Computed values

Compound, Symmetry, Theory, ρ_calc [g cm⁻³], E_hull (compound itself excluded from the hull) [meV/atom], Cohesive energy [eV atom⁻¹]
IrB3S3, "R3m, #160", DFT-r2SCAN, 6.23, 95, 5.29